Calculated properties

At the r2SCAN+rVV10 level, CuGaSiTe4 (Pc) shows a compression modulus of 39 GPa.
According to r2SCAN+U, Li2Ni7O8 (P-3m1) has a shear modulus μ of 101 GPa and a Young modulus of 255 GPa.